Computed values

4H-SiC (P63mc), vacancy of C next to interstitial H, 4H polytype, charge +1, Cs symmetry, atom: the defect's H, with 2 Si as neighbours | r2SCAN (remark: may depend on the cell's size and k-points) | on-site force constant along the stiffest axis (all other atoms fixed): 9.35 eV/Å² | second-largest eigenvalue of the single-atom Hessian (all other atoms frozen): 2.98 eV/Å² | minimum principal value of the onsite force-constant tensor Φii (all other atoms clamped): 2.90 eV/Å² | harmonic ZPE(H) − ZPE(D): 60 meV
diamond cubic Si (Fd-3m), interstitial F, charge +1, C2 symmetry, atom: the defect's F, with 2 Si as neighbours | r2SCAN | on-site force constant along the stiffest axis (all other atoms fixed): 21.3 eV/Å² | second-largest eigenvalue of the single-atom Hessian (all other atoms frozen): 0.96 eV/Å² | minimum principal value of the onsite force-constant tensor Φii (all other atoms clamped): 0.79 eV/Å²
2H-molybdenum disulfide (P6_3/mmc, hexagonal), defect pair of H at an interstitial site and H at an interstitial site, 2H polytype, at the measured lattice, charge 0, Ci symmetry, atom: one of the defect's two H, with 1 H as neighbours | r2SCAN | on-site force constant along the stiffest axis (all other atoms fixed): 31.9 eV/Å² | second-largest eigenvalue of the single-atom Hessian (all other atoms frozen): 1.26 eV/Å² | minimum principal value of the onsite force-constant tensor Φii (all other atoms clamped): 0.72 eV/Å² | harmonic ZPE(H) − ZPE(D): 57 meV
monoclinic hafnium oxide (P2_1/c, monoclinic), defect pair of a Si atom occupying a Hf lattice site and an O interstitial, charge -2, at a 3-fold site of O, C1 symmetry, atom: the defect's O, with 3 Hf and 3 O as neighbours | r2SCAN | on-site force constant along the stiffest axis (all other atoms fixed): 22.0 eV/Å² | second-largest eigenvalue of the single-atom Hessian (all other atoms frozen): 16.2 eV/Å² | minimum principal value of the onsite force-constant tensor Φii (all other atoms clamped): 7.33 eV/Å²
InGaZnO4 (IGZO) (P2/m, monoclinic), defect pair of a Si atom occupying a Ga lattice site and an O monovacancy, Ga and Zn ordered in rows, charge +1, C1 but nearly Cs symmetry, atom: the defect's Si, with 4 O as neighbours | r2SCAN | on-site force constant along the stiffest axis (all other atoms fixed): 44.1 eV/Å² | second-largest eigenvalue of the single-atom Hessian (all other atoms frozen): 41.3 eV/Å² | minimum principal value of the onsite force-constant tensor Φii (all other atoms clamped): 39.0 eV/Å²
α-quartz SiO2 (P3221), Zr on Si's site next to interstitial O, charge 0, C1 symmetry, atom: the defect's O, with 1 O and 1 Zr as neighbours | r2SCAN | on-site force constant along the stiffest axis (all other atoms fixed): 25.0 eV/Å² | second-largest eigenvalue of the single-atom Hessian (all other atoms frozen): 16.0 eV/Å² | minimum principal value of the onsite force-constant tensor Φii (all other atoms clamped): 1.48 eV/Å²
HfZrO4 (HZO) (Pc, monoclinic), defect pair of a La atom occupying a Hf lattice site and H at an interstitial site, polar orthorhombic phase, Hf and Zr in alternate (001) planes, charge 0, C1 symmetry, atom: the defect's H, with 1 O, 1 Zr, 1 Hf and 1 La as neighbours | r2SCAN | on-site force constant along the stiffest axis (all other atoms fixed): 44.8 eV/Å² | second-largest eigenvalue of the single-atom Hessian (all other atoms frozen): 3.15 eV/Å² | minimum principal value of the onsite force-constant tensor Φii (all other atoms clamped): 1.65 eV/Å² | harmonic ZPE(H) − ZPE(D): 89 meV
GaAs (gallium arsenide), O at an interstitial site, charge 0, C1 symmetry, atom: the defect's O, with 1 As and 1 Ga as neighbours | r2SCAN | on-site force constant along the stiffest axis (all other atoms fixed): 38.1 eV/Å² | second-largest eigenvalue of the single-atom Hessian (all other atoms frozen): 6.92 eV/Å² | minimum principal value of the onsite force-constant tensor Φii (all other atoms clamped): 0.45 eV/Å²
monoclinic zirconia, defect pair of a C atom occupying an O lattice site and a Ti atom occupying a Zr lattice site, charge -2, at a 4-fold site of O, C1 symmetry, atom: the defect's C, with 1 Ti, 3 Zr and 3 O as neighbours | r2SCAN (remark: the structure may be metastable in r2SCAN) | on-site force constant along the stiffest axis (all other atoms fixed): 28.3 eV/Å² | second-largest eigenvalue of the single-atom Hessian (all other atoms frozen): 17.1 eV/Å² | minimum principal value of the onsite force-constant tensor Φii (all other atoms clamped): 15.9 eV/Å²
beta-gallium oxide, defect pair of a Zr atom occupying a Ga lattice site and an O interstitial, charge +1, at a 6-fold site of Ga and a 3-fold site of O, C1 symmetry, atom: the defect's O, with 1 O, 1 Ga and 1 Zr as neighbours | r2SCAN (remark: the structure may be metastable in r2SCAN) | on-site force constant along the stiffest axis (all other atoms fixed): 18.9 eV/Å² | second-largest eigenvalue of the single-atom Hessian (all other atoms frozen): 12.4 eV/Å² | minimum principal value of the onsite force-constant tensor Φii (all other atoms clamped): 5.77 eV/Å²
β-silicon nitride (P6_3/m, hexagonal), defect pair of O at an interstitial site and O at an interstitial site, charge 0, C1 symmetry, atom: the defect's O with the shorter distance to its nearest Si, with 2 Si as neighbours | r2SCAN (remark: further local modes may be missing) | on-site force constant along the stiffest axis (all other atoms fixed): 42.1 eV/Å² | second-largest eigenvalue of the single-atom Hessian (all other atoms frozen): 14.6 eV/Å² | minimum principal value of the onsite force-constant tensor Φii (all other atoms clamped): 11.6 eV/Å²
α-alumina, defect pair of a C atom occupying an Al lattice site and a Cl atom occupying an O lattice site, charge +2, C1 symmetry, atom: the defect's C, with 3 O as neighbours | r2SCAN | on-site force constant along the stiffest axis (all other atoms fixed): 72.5 eV/Å² | second-largest eigenvalue of the single-atom Hessian (all other atoms frozen): 69.4 eV/Å² | minimum principal value of the onsite force-constant tensor Φii (all other atoms clamped): 22.7 eV/Å²
ZnO (zinc oxide), N at an interstitial site, charge +1, Cs symmetry, atom: the defect's N, with 1 O and 2 Zn as neighbours | r2SCAN | on-site force constant along the stiffest axis (all other atoms fixed): 56.5 eV/Å² | second-largest eigenvalue of the single-atom Hessian (all other atoms frozen): 9.97 eV/Å² | minimum principal value of the onsite force-constant tensor Φii (all other atoms clamped): 1.89 eV/Å²
diamond-cubic Ge (Fd-3m), N on Ge's site, at the measured lattice, charge 0, Td symmetry, atom: the defect's N, with 4 Ge as neighbours | r2SCAN (remark: the cell may be too small; may depend on the cell's size and k-points) | on-site force constant along the stiffest axis (all other atoms fixed): 6.03 eV/Å² | second-largest eigenvalue of the single-atom Hessian (all other atoms frozen): 6.00 eV/Å² | minimum principal value of the onsite force-constant tensor Φii (all other atoms clamped): 5.97 eV/Å²